1. Pb3SnTi2O9 (Cm, No. 8): LDA effective mass of electrons 1.21 m_0